DFT results

Calculations on NbReO6 in C2 with r2SCAN+rVV10 yield a calculated band gap of 1.82 eV.
With hybrid DFT (HSE06), we obtain for BaV₂O₆ in P3̄1m a calculated band gap of 2.89 eV.
Calculations on BaLa2O2F4 in I4/mmm with DD-r2SCANH with spin-orbit coupling yield a calculated band gap of 7.42 eV.
Calculations on CuAcO₂ in R3̄m with hybrid DFT (HSE06) yield a calculated band gap of 3.87 eV.